Calculated properties

We ran PBE0-D3(BJ) on gaseous Ta(NtBu)(OEt)3 and found that its permanent electric dipole moment is 1.31 D, its energy of the highest-lying occupied molecular orbital is -6.86 eV, its computed E_gap (HOMO-LUMO) is 6.58 eV, its ZPE is 886.2 kJ/mol, its S⦵(298 K) is 643 J/(mol K) and its harmonic vibrational frequency of the most intense IR band is 1156 1/cm.